Calculated properties

According to B3LYP, Ca16HgSn15O48 in R3 has a calculated bandgap of 2.3 eV.

According to r²SCAN+rVV10, CsFO$_{6}$W$_{2}$ in #5 has a volume of 16 Å³/atom.

At the HSE06 level, O$_{2}$PrRb in #166 (remark: 4f levels left out) shows a calculated bandgap of 4.8 eV.

According to r2SCAN, Tc3CoGe4 in R3 has a site magnetic moment (max.) of 0.95 μB, a saturation magnetisation μ_0M_s of 0.00 T, a Fermi-level spin polarization magnitude of 0.00 % and an energy advantage of parallel spin alignment over the best alternative arrangement of -13 meV per magnetic atom.

According to r²SCAN+rVV10, Mg14SiTe16 in Cmm2 has a formation energy per atom of -0.9 eV/atom.

According to HSE06, CsRbLiPO4 in Pnma has a calculated E$_{g}$^dir of 5.80 eV.

At the G0W0@r²SCAN level, cubic O$_{3}$Sc$_{2}$ in #206 shows a calculated E$_{g}$ (G0W0) of 6.49 eV. Experiment gives it a band gap of 5.9 eV (single crystal).

At the an optimally tuned hybrid (PBE-based) level, K$_{2}$O$_{4}$Zr in #60 shows a tuned short-range exact-exchange mixing parameter of 38.4 % and a spread of the Wannier function used for tuning of 1.55 Å².

According to r²SCAN+U, BaVO3 in P1 has a B$_{0}$ of 121 GPa.

At the r²SCAN+rVV10 level, CsScTe2 in P63/mmc shows a net magnetization of 0.0 μB/atom.

According to r2SCAN, Al$_{3}$CuTi$_{2}$ in #166 has an average energy of a set of vacancies of 2.00 eV.

At the r²SCAN+U level, Li$_{5}$Mn$_{11}$O$_{24}$ in #12 (remark: the magnetic order is undecided) shows a site magnetic moment (max.) of 3.28 μB, a saturation magnetisation μ_0M_s of 0.73 T and an energy advantage of parallel spin alignment over the best alternative arrangement of -2 meV per magnetic atom.

At the r2SCAN level, AlF$_{6}$Ga in #148 shows a formation energy per atom of -3.4 eV/atom.

At the r²SCAN+rVV10 level, S$_{5}$Sc$_{3}$Tl in #62 shows a shear elastic modulus of 26 GPa and a modulus of elasticity of 66 GPa.

At the r2SCAN level, O$_{4}$ReTl in #88 shows a density of 6.89 g cm⁻³, a ΔE vs. competing phases of -171 meV atom⁻¹ and a cohesive energy E$_{c}$ of 5.16 eV/atom. In experiments on O4ReTl (phase not stated), the density is 6.89 g/cm³.

At the r2SCAN level, a neutral lithium-site vacancy (VLi) in Ag$_{24}$Li$_{8}$Po$_{5}$ in #147 shows a M$_{tot}$(with vacancy) − M$_{tot}$(pristine) of 0.00 μB.

According to learned potential, on a structure that it relaxed and DFT didn't, the (10-12) surface of In4Hf9N6 in P-3m1 has a MLIP adsorption energy of H (MLIP-relaxed structure, no DFT relaxation) of -0.72 eV.

At the r2SCAN level, NNb in #189 shows a ΔE vs. competing phases of -103 meV atom⁻¹ and a total density of states (TDOS) at E$_{F}$ of 0.12 per eV per atom.

According to r²SCAN+U, AgMo$_{3}$O$_{10}$ in #52 (remark: the magnetic order is undecided) has a site magnetic moment (max.) of 0.49 μB, a saturation magnetisation μ_0M_s of 0.04 T and an energy advantage of parallel spin alignment over the best alternative arrangement of 1 meV per magnetic atom.

At the HSE06 level, O$_{4}$PbTiTl$_{2}$ in #31 shows a volume of 21 Å³/atom.

According to r²SCAN+rVV10, the (110) facet of Bi$_{3}$Sr$_{4}$ in #220 has a surface energy σ of 0.7 J m-2.

At the r²SCAN+D4 level, HTeO3 in Pna21 shows an exfoliation energy normalised by in-plane area of 37.8 meV/Å^2.

According to r2SCAN, NiP in #36 has a B$_{0}$ of 173 GPa.

At the r²SCAN+rVV10 level, MoCd7As15Se in P1 shows a density of 5.84 g cm⁻³, a ΔE vs. competing phases of 183 meV atom⁻¹ and a cohesive energy E$_{c}$ of 2.68 eV/atom.